DFT results

DFT-PBEsol predicts that Sr₂HFBr₂ [P-4m2] has an atomic volume of 21.0 Å^3/atom.
DFT-r2SCAN predicts that Mo3Al4 [I4/mmm] has an atomic volume of 15.2 Å^3/atom.